formula  space group  method  remark  ΔH_mix relative to TaNO (P21/c) and NbNO (P21/c) [meV per atom]
TaNb3N4O4  P1  AM05  doubtful: it includes the strain energy of another functional's geometry  -0.162